Simulation summary

compound	system	method	remark	result
the gas-phase abstraction Rh(EtCp)(CO)2 + CH3 → Rh(cyclo[C(CHCH3)CHCHCHCH])(CO)2 + CH4	-	transition-state theory with Eckart tunneling on PBE0-D3(BJ)//ωB97X-D3(BJ)	not checked against measurements	log10 k_HPL at 100 °C (k in cm³/molecule/s) -15.8; log10 k_HPL at 200 °C (k in cm³/molecule/s) -15.3; log10 k_HPL at 300 °C (k in cm³/molecule/s) -15.0; log10 k_HPL at 400 °C (k in cm³/molecule/s) -14.6
protolytic elimination of HCl from WO2(NH2)Cl + NH3 to form WO2(NH2)2 in the gas phase	-	transition-state theory with Eckart tunneling on ωB97M-V//ωB97X-D3(BJ)	this method missed its lab check on rates	log10 k_HPL at 100 °C (k in cm³/molecule/s) -21.7; log10 k_HPL at 200 °C (k in cm³/molecule/s) -19.9; log10 k_HPL at 300 °C (k in cm³/molecule/s) -18.8; log10 k_HPL at 400 °C (k in cm³/molecule/s) -17.9
gas-phase reaction Ir(Me-amd)(CO) + CH3OH → IrH(Me-amd)(CH3O)(CO)	Me-amd: N,N'-dimethylacetamidinate	transition-state theory with Eckart tunneling on r2SCAN-D4//ωB97X-D3(BJ)	the same calculation in ωB97M-V missed its lab check on rates; overstated, as the saddle lies below the reactants; may be far slower at low pressure	log10 k_HPL at 100 °C (k in cm³/molecule/s) -9.4; log10 k_HPL at 200 °C (k in cm³/molecule/s) -9.3; log10 k_HPL at 300 °C (k in cm³/molecule/s) -9.4; log10 k_HPL at 400 °C (k in cm³/molecule/s) -9.9
protolytic elimination of HN(CH3)2 from SiH3N(CH3)2 + (CH3)2NNH2 to form SiH3NHN(CH3)2 in the gas phase	-	transition-state theory with Eckart tunneling on PW6B95-D3(BJ)//ωB97X-D3(BJ)	the same calculation in ωB97M-V missed its lab check on rates	log10 k_HPL at 100 °C (k in cm³/molecule/s) -29.2; log10 k_HPL at 200 °C (k in cm³/molecule/s) -26.5; log10 k_HPL at 300 °C (k in cm³/molecule/s) -24.7; log10 k_HPL at 400 °C (k in cm³/molecule/s) -23.4
gas-phase ligand exchange Ir(Me-amd)(CO)2 + Al(CH3)3 → Ir(CH3)(CO)2 + Al(Me-amd)(CH3)2	Me-amd: N,N'-dimethylacetamidinate	transition-state theory with Eckart tunneling on r2SCAN-D4//ωB97X-D3(BJ)	not checked against measurements; one step's saddle wasn't found in DFT; overstated, as the saddle lies below the reactants; the pair may be trapped as a complex	log10 k_HPL at 100 °C (k in cm³/molecule/s) -13.4; log10 k_HPL at 200 °C (k in cm³/molecule/s) -13.8; log10 k_HPL at 300 °C (k in cm³/molecule/s) -14.2; log10 k_HPL at 400 °C (k in cm³/molecule/s) -14.4
gas-phase ligand-exchange reaction W(CH3)6 + AlH3 → WH(CH3)5 + AlH2(CH3)	-	transition-state theory with Eckart tunneling on PBE0-D3(BJ)//ωB97X-D3(BJ) (ωB97X-V for some structures)	not checked against measurements; overstated, as the saddle lies below the reactants	log10 k_HPL at 100 °C (k in cm³/molecule/s) -11.1; log10 k_HPL at 200 °C (k in cm³/molecule/s) -11.6; log10 k_HPL at 300 °C (k in cm³/molecule/s) -11.8; log10 k_HPL at 400 °C (k in cm³/molecule/s) -12.0
RhCl(CO)2 + CH3C(O)OH → Rh(CH3C(O)O)(CO)2 + HCl (protonolysis, gas phase)	-	transition-state theory with Eckart tunneling on PW6B95-D3(BJ)//ωB97X-D3(BJ)	the same calculation in ωB97M-V missed its lab check on rates; overstated, as the saddle lies below the reactants	log10 k_HPL at 100 °C (k in cm³/molecule/s) -12.9; log10 k_HPL at 200 °C (k in cm³/molecule/s) -13.4; log10 k_HPL at 300 °C (k in cm³/molecule/s) -13.7; log10 k_HPL at 400 °C (k in cm³/molecule/s) -13.9
gas-phase abstraction Ru(Me-amd)2(CO)2 + CH3 → Ru(CH3NC(CH2)NCH3)(Me-amd)(CO)2 + CH4	Me-amd: N,N'-dimethylacetamidinate	transition-state theory with Eckart tunneling on ωB97M-V//ωB97X-D3(BJ)	not checked against measurements	log10 k_HPL at 100 °C (k in cm³/molecule/s) -18.5; log10 k_HPL at 200 °C (k in cm³/molecule/s) -17.5; log10 k_HPL at 300 °C (k in cm³/molecule/s) -16.8; log10 k_HPL at 400 °C (k in cm³/molecule/s) -16.2
gas-phase reaction Mo(cyclo[CH2CHCHCHCHCHCH])(CO)2 + Si(NH2)(OSiH3)3 → MoH(NHSi(OSiH3)3)(cyclo[CH2CHCHCHCHCHCH])(CO)2	second reactant: a molecular model of an amino group on oxide; surface modeled: silicon oxynitride	transition-state theory with Eckart tunneling on PBE0-D3(BJ)//ωB97X-D3(BJ)	not checked against measurements	log10 k_HPL at 100 °C (k in cm³/molecule/s) -17.9; log10 k_HPL at 200 °C (k in cm³/molecule/s) -17.8; log10 k_HPL at 300 °C (k in cm³/molecule/s) -17.7; log10 k_HPL at 400 °C (k in cm³/molecule/s) -17.7
the gas-phase ligand exchange RuOF4 + Al(CH3)2Cl → RuOClF3 + Al(CH3)2F	-	transition-state theory with Eckart tunneling on PBE0-D3(BJ)//ωB97X-D3(BJ)	not checked against measurements; overstated, as the saddle lies below the reactants	log10 k_HPL at 100 °C (k in cm³/molecule/s) -10.1; log10 k_HPL at 200 °C (k in cm³/molecule/s) -10.9; log10 k_HPL at 300 °C (k in cm³/molecule/s) -11.6; log10 k_HPL at 400 °C (k in cm³/molecule/s) -12.0
gas-phase reaction Ir(Me-amd)(CO)2 + CH3OH → IrH(Me-amd)(CH3O)(CO)2	Me-amd: N,N'-dimethylacetamidinate	transition-state theory with Eckart tunneling on PW6B95-D3(BJ)//ωB97X-D3(BJ)	the same calculation in ωB97M-V missed its lab check on rates; may be far slower at low pressure	log10 k_HPL at 100 °C (k in cm³/molecule/s) -37.0; log10 k_HPL at 200 °C (k in cm³/molecule/s) -32.4; log10 k_HPL at 300 °C (k in cm³/molecule/s) -29.3; log10 k_HPL at 400 °C (k in cm³/molecule/s) -27.1
protolytic elimination of HI from Hf(OH)I3 + H2O to form Hf(OH)2I2 in the gas phase	-	transition-state theory with Eckart tunneling on ωB97M-V//ωB97X-D3(BJ)	this method missed its lab check on rates	log10 k_HPL at 100 °C (k in cm³/molecule/s) -16.0; log10 k_HPL at 200 °C (k in cm³/molecule/s) -15.3; log10 k_HPL at 300 °C (k in cm³/molecule/s) -14.9; log10 k_HPL at 400 °C (k in cm³/molecule/s) -14.5
the gas-phase protolysis Ti(CH3CH(CH3)O)4 + HCOOH → Ti(CH3CH(CH3)O)3(HCOO) + CH3CH(CH3)OH	-	transition-state theory with Eckart tunneling on ωB97M-V//ωB97X-D3(BJ)	this method missed its lab check on rates; overstated, as the saddle lies below the reactants	log10 k_HPL at 100 °C (k in cm³/molecule/s) -9.5; log10 k_HPL at 200 °C (k in cm³/molecule/s) -9.5; log10 k_HPL at 300 °C (k in cm³/molecule/s) -10.0; log10 k_HPL at 400 °C (k in cm³/molecule/s) -10.6
gas-phase ligand-exchange reaction ScBr3 + SiH2I2 → ScBr2I + SiH2BrI	-	transition-state theory with Eckart tunneling on ωB97M-V//ωB97X-D3(BJ)	not checked against measurements	log10 k_HPL at 100 °C (k in cm³/molecule/s) -17.9; log10 k_HPL at 200 °C (k in cm³/molecule/s) -17.4; log10 k_HPL at 300 °C (k in cm³/molecule/s) -17.0; log10 k_HPL at 400 °C (k in cm³/molecule/s) -16.7
the gas-phase oxygen transfer IrCl3 + N2O → IrOCl3 + N2	-	transition-state theory with Eckart tunneling on r2SCAN-D4//ωB97X-D3(BJ)	the same calculation in ωB97M-V missed its lab check on rates; needs a change of spin, so may be far slower; strong spin-orbit coupling is left out; a far lower saddle may exist	log10(k∞/cm³ molecule⁻¹ s⁻¹) at 100 °C on the triplet surface -15.4; log10(k∞/cm³ molecule⁻¹ s⁻¹) at 200 °C on the triplet surface -14.9; log10(k∞/cm³ molecule⁻¹ s⁻¹) at 300 °C on the triplet surface -14.5; log10(k∞/cm³ molecule⁻¹ s⁻¹) at 400 °C on the triplet surface -14.2
the gas-phase protolysis WO(OH)Cl3 + H2O → WO(OH)2Cl2 + HCl	-	transition-state theory with Eckart tunneling on CCSD(T)//ωB97X-D3(BJ)	the same calculation in ωB97M-V missed its lab check on rates; its basis overbinds saddles with such heavy atoms, so the barrier is probably too low	log10 k_HPL at 100 °C (k in cm³/molecule/s) -14.3; log10 k_HPL at 200 °C (k in cm³/molecule/s) -14.2; log10 k_HPL at 300 °C (k in cm³/molecule/s) -14.1; log10 k_HPL at 400 °C (k in cm³/molecule/s) -14.0
protolytic elimination of CH4 from Si(CH3)2(OH)2 + H2O to form Si(CH3)(OH)3 in the gas phase	-	transition-state theory with Eckart tunneling on r2SCAN-D4//ωB97X-D3(BJ)	the same calculation in ωB97M-V missed its lab check on rates	log10 k_HPL at 100 °C (k in cm³/molecule/s) -35.3; log10 k_HPL at 200 °C (k in cm³/molecule/s) -31.0; log10 k_HPL at 300 °C (k in cm³/molecule/s) -28.2; log10 k_HPL at 400 °C (k in cm³/molecule/s) -26.1
gas-phase oxygen atom transfer (OAT) reaction of RhCl(PF3)2 with N2O forming RhOCl(PF3)2 and N2	-	transition-state theory with Eckart tunneling on r2SCAN-D4//ωB97X-D3(BJ)	the same calculation in ωB97M-V missed its lab check on rates; spin-contaminated; a lower saddle may exist; needs a change of spin, so may be far slower; a far lower saddle may exist	base-10 logarithm of the bimolecular rate constant in cm³ molecule⁻¹ s⁻¹ for the singlet path at 100 °C in the high-pressure limit -29.9; base-10 logarithm of the bimolecular rate constant in cm³ molecule⁻¹ s⁻¹ for the singlet path at 200 °C in the high-pressure limit -26.3; base-10 logarithm of the bimolecular rate constant in cm³ molecule⁻¹ s⁻¹ for the singlet path at 300 °C in the high-pressure limit -23.8; base-10 logarithm of the bimolecular rate constant in cm³ molecule⁻¹ s⁻¹ for the singlet path at 400 °C in the high-pressure limit -22.1
protolytic elimination of HCl from SiClI3 + HI to form SiI4 in the gas phase	-	transition-state theory with Eckart tunneling on PW6B95-D3(BJ)//ωB97X-D3(BJ)	the same calculation in ωB97M-V missed its lab check on rates	log10 k_HPL at 100 °C (k in cm³/molecule/s) -36.8; log10 k_HPL at 200 °C (k in cm³/molecule/s) -31.9; log10 k_HPL at 300 °C (k in cm³/molecule/s) -28.6; log10 k_HPL at 400 °C (k in cm³/molecule/s) -26.3
oxidative addition reaction RuCl4 + HI → RuHCl4I in the gas phase	-	transition-state theory with Eckart tunneling on r2SCAN-D4//ωB97X-D3(BJ)	the same calculation in ωB97M-V missed its lab check on rates; a ground state's spin is unsure; spin-contaminated; needs a change of spin, so may be far slower; a far lower saddle may exist; may be far slower at low pressure; a path in another spin may be far faster	log10(k∞/cm³ molecule⁻¹ s⁻¹) at 100 °C on the triplet surface -23.3; log10(k∞/cm³ molecule⁻¹ s⁻¹) at 200 °C on the triplet surface -20.9; log10(k∞/cm³ molecule⁻¹ s⁻¹) at 300 °C on the triplet surface -19.3; log10(k∞/cm³ molecule⁻¹ s⁻¹) at 400 °C on the triplet surface -18.2
protolytic elimination of CH4 from Ta(CH3)(NH2)2Cl2 + NH3 to form Ta(NH2)3Cl2 in the gas phase	-	transition-state theory with Eckart tunneling on PW6B95-D3(BJ)//ωB97X-D3(BJ)	the same calculation in ωB97M-V missed its lab check on rates	log10 k_HPL at 100 °C (k in cm³/molecule/s) -20.3; log10 k_HPL at 200 °C (k in cm³/molecule/s) -19.2; log10 k_HPL at 300 °C (k in cm³/molecule/s) -18.4; log10 k_HPL at 400 °C (k in cm³/molecule/s) -17.7
the gas-phase protolysis PtF6 + HBr → PtBrF5 + HF	-	transition-state theory with Eckart tunneling on r2SCAN-D4//ωB97X-D3(BJ)	the same calculation in ωB97M-V missed its lab check on rates; in ωB97M-V at 300 °C it's limited by collisions, so only an upper bound; overstated, as the saddle lies below the reactants; strong spin-orbit coupling is left out	log10 k_HPL at 100 °C (k in cm³/molecule/s) -10.3; log10 k_HPL at 200 °C (k in cm³/molecule/s) -10.5; log10 k_HPL at 300 °C (k in cm³/molecule/s) -10.5; log10 k_HPL at 400 °C (k in cm³/molecule/s) -10.5
gas-phase oxidative addition Pt(CH3)2(cod) + Cl2 → Pt(CH3)2(cod)Cl2	cod: 1,5-cyclooctadiene	transition-state theory with Eckart tunneling on PW6B95-D3(BJ)//ωB97X-D3(BJ)	the same calculation in ωB97M-V missed its lab check on rates; may be far slower at low pressure	log10 k_HPL at 100 °C (k in cm³/molecule/s) -25.9; log10 k_HPL at 200 °C (k in cm³/molecule/s) -23.3; log10 k_HPL at 300 °C (k in cm³/molecule/s) -21.6; log10 k_HPL at 400 °C (k in cm³/molecule/s) -20.4
bimolecular gas-phase abstraction step CH3 + Ti(CH3)Cl3 → CH3Cl + Ti(CH3)Cl2	-	transition-state theory with Eckart tunneling on r2SCAN-D4//ωB97X-D3(BJ)	not checked against measurements	log10 k_HPL at 100 °C (k in cm³/molecule/s) -21.8; log10 k_HPL at 200 °C (k in cm³/molecule/s) -19.0; log10 k_HPL at 300 °C (k in cm³/molecule/s) -17.3; log10 k_HPL at 400 °C (k in cm³/molecule/s) -16.2
the gas-phase protolysis Sn(OH)3Cl + H2O → Sn(OH)4 + HCl	-	transition-state theory with Eckart tunneling on r2SCAN-D4//ωB97X-D3(BJ)	the same calculation in ωB97M-V missed its lab check on rates	log10 k_HPL at 100 °C (k in cm³/molecule/s) -18.4; log10 k_HPL at 200 °C (k in cm³/molecule/s) -17.2; log10 k_HPL at 300 °C (k in cm³/molecule/s) -16.6; log10 k_HPL at 400 °C (k in cm³/molecule/s) -16.2
protolytic elimination of CH4 from Nb(CH3)3Cl2 + N2H4 to form Nb(NH2NH)(CH3)2Cl2 in the gas phase	-	transition-state theory with Eckart tunneling on r2SCAN-D4//ωB97X-D3(BJ)	the same calculation in ωB97M-V missed its lab check on rates	log10 k_HPL at 100 °C (k in cm³/molecule/s) -16.6; log10 k_HPL at 200 °C (k in cm³/molecule/s) -16.4; log10 k_HPL at 300 °C (k in cm³/molecule/s) -16.2; log10 k_HPL at 400 °C (k in cm³/molecule/s) -16.1
gas-phase protolysis Pt(CH3)(cod)(OH) + H2O → Pt(cod)(OH)2 + CH4	cod: 1,5-cyclooctadiene	transition-state theory with Eckart tunneling on r2SCAN-D4//ωB97X-D3(BJ)	the same calculation in ωB97M-V missed its lab check on rates	log10 k_HPL at 100 °C (k in cm³/molecule/s) -33.9; log10 k_HPL at 200 °C (k in cm³/molecule/s) -29.9; log10 k_HPL at 300 °C (k in cm³/molecule/s) -27.1; log10 k_HPL at 400 °C (k in cm³/molecule/s) -25.1
gas-phase protolysis Rh(Me-amd)(CO)2 + PH3 → Rh(PH2)(CO)2 + HMe-amd	HMe-amd: N,N'-dimethylacetamidine, Me-amd: N,N'-dimethylacetamidinate	transition-state theory with Eckart tunneling on r2SCAN-D4//ωB97X-D3(BJ)	the same calculation in ωB97M-V missed its lab check on rates	log10 k_HPL at 100 °C (k in cm³/molecule/s) -19.4; log10 k_HPL at 200 °C (k in cm³/molecule/s) -17.2; log10 k_HPL at 300 °C (k in cm³/molecule/s) -16.5; log10 k_HPL at 400 °C (k in cm³/molecule/s) -16.1
the gas-phase ligand exchange SiHCl3 + Si(CH3)3(N(CH3)2) → SiCl3N(CH3)2 + SiH(CH3)3	-	transition-state theory with Eckart tunneling on PW6B95-D3(BJ)//ωB97X-D3(BJ)	not checked against measurements	log10 k_HPL at 100 °C (k in cm³/molecule/s) -30.1; log10 k_HPL at 200 °C (k in cm³/molecule/s) -27.2; log10 k_HPL at 300 °C (k in cm³/molecule/s) -25.4; log10 k_HPL at 400 °C (k in cm³/molecule/s) -24.0
the gas-phase protolysis SiH2I2 + CH3CH(CH3)OH → SiHI2OCH(CH3)2 + H2	-	transition-state theory with Eckart tunneling on r2SCAN-D4//ωB97X-D3(BJ)	the same calculation in ωB97M-V missed its lab check on rates	log10 k_HPL at 100 °C (k in cm³/molecule/s) -28.4; log10 k_HPL at 200 °C (k in cm³/molecule/s) -25.8; log10 k_HPL at 300 °C (k in cm³/molecule/s) -24.1; log10 k_HPL at 400 °C (k in cm³/molecule/s) -22.8
protolytic elimination of CH4 from Al(CH3)(OH)Cl + H2O to form Al(OH)2Cl in the gas phase	-	transition-state theory with Eckart tunneling on PBE0-D3(BJ)//ωB97X-D3(BJ)	the same calculation in ωB97M-V missed its lab check on rates	log10 k_HPL at 100 °C (k in cm³/molecule/s) -12.3; log10 k_HPL at 200 °C (k in cm³/molecule/s) -12.5; log10 k_HPL at 300 °C (k in cm³/molecule/s) -12.6; log10 k_HPL at 400 °C (k in cm³/molecule/s) -12.7
gas-phase ligand-exchange reaction RuOF4 + Zn(C2H5)2 → RuO(C2H5)F3 + Zn(C2H5)F	-	transition-state theory with Eckart tunneling on ωB97M-V//ωB97X-D3(BJ) (ωB97X-V for some structures)	not checked against measurements; a lower saddle may exist; overstated, as the saddle lies below the reactants	log10 k_HPL at 100 °C (k in cm³/molecule/s) -13.5; log10 k_HPL at 200 °C (k in cm³/molecule/s) -13.9; log10 k_HPL at 300 °C (k in cm³/molecule/s) -14.0; log10 k_HPL at 400 °C (k in cm³/molecule/s) -14.1